We ran r2SCAN on amorphous Cu₅₀Zr₅₀ with one Cu atom replaced by Li (average over sites) (remark: a learned potential made the glass) and found that its μ(Li) is 0 Bohr magnetons and its dNN of Li is 2.46 Å.
We ran r2SCAN on a Li interstitial in vanadium aluminum carbide [#194] and found that its Li magnetic moment is 0 Bohr magnetons, its defect relaxation volume is 9.2 Å^3, its nearest Li–Al separation is 2.09 Å and its nearest Li–V separation is 2.69 Å.
When Li interstitial migration in niobium disilicide [#180] is calculated with r2SCAN, the Li magnetic moment at the saddle point is 0 Bohr magnetons, the relaxation volume at the saddle point is 13.6 Å^3, the shortest Li-Si interatomic distance at the saddle point is 2.08 Å and the shortest Li-Nb interatomic distance at the saddle point is 2.42 Å.